DFT results

DFT (r2SCAN) predicts that BaAu2ZnSn in I-4m2 has a modulus of elasticity in shear of 18.5 GPa, a Young's modulus E of 50.8 GPa, a Poisson's ratio ν of 0.37, a density ρ of 9.63 g/cm3, a bulk modulus of 65.5 GPa and a universal elastic anisotropy index of 2.2.
r2SCAN shifted to the HSE06 gap gives LiCr5S8 in Cm a RI at 589 nm (36° from the c axis) of 3.20, a refractive index at 589 nm in a direction 52° from the a axis of 3.31 and a b-axis refractive index at 589 nm of 3.41.
r2SCAN+rVV10 predicts that CaLa2Bi2 in P4/mbm has a stiffness matrix element C11 of 85.6 GPa, a stiffness matrix element C12 of 25.4 GPa, a stiffness matrix element C13 of 33.6 GPa, a stiffness matrix element C33 of 96.4 GPa, a stiffness matrix element C44 of 36.0 GPa and a stiffness matrix element C66 of 33.7 GPa.
r2SCAN+rVV10 predicts that TlPu2I6 in P-31m has a magnetization of 0.31 T.
DFT (r2SCAN) gives ZnInGa4 in C2/m a Re ε_r at 633 nm wavelength of -39 and an imaginary part of the relative permittivity at 633 nm of 28.
DFT (r2SCAN) gives Sc3Mg2Ga4 in C2/m a number of electrons in occupied 3d states per Sc atom of 2.0, a mean energy of the filled scandium 3d states measured from the Fermi level of -1.47 eV, a number of electrons in occupied 4s states per Ga atom of 1.2, a mean energy of the filled gallium 4s states measured from the Fermi level of -6.69 eV, a number of electrons in occupied 4p states per Ga atom of 2.7 and a mean energy of the filled gallium 4p states measured from the Fermi level of -2.66 eV.
r2SCAN+rVV10 predicts that KZnInSe3 in P21/m has a number of electrons in occupied 3p states per K atom of 6.0, a band center ε_3p − E_VBM of occupied K states of -13.42 eV, a number of electrons in occupied 3d states per Zn atom of 10, a band center ε_3d − E_VBM of occupied Zn states of -6.32 eV, a number of electrons in occupied 5s states per In atom of 1.0 and a band center ε_5s − E_VBM of occupied In states of -5.42 eV.
GW (G0W0 from HSE06) gives LaAs2 in P21/c a calculated energy gap of 0.53 eV.
DFT (r2SCAN) predicts that CoNi5Pt6 in Immm has a PDOS(E_F) of cobalt 3d orbitals per eV per atom of Co of 0.93, a PDOS(E_F) of nickel 3d orbitals per eV per atom of Ni of 1.19 and a PDOS(E_F) of platinum 5d orbitals per eV per atom of Pt of 0.48.
DFT (r2SCAN) gives NbMnNi4 in C2/m a maximum local spin magnetic moment μ_spin within a sphere of 3.43 Bohr magnetons.
r2SCAN+rVV10 predicts that C10H9BrO5 in P-1 has a calculated minimum direct energy gap of 2.94 eV.
hybrid DFT (HSE06) gives CaCuAsO4 in Imma a calculated energy gap of 2.99 eV.